Compound & System & Method & Remark & Eth (thermochemical, 0 K) [eV] \\
\hline
the gas-phase dissociative electron attachment e⁻ + Pd(acac)2 → Pd(acac) + acac⁻ & acac: acetylacetonato & ωB97M-V//ωB97X-D3(BJ) & not checked against measurements & 0.60 \\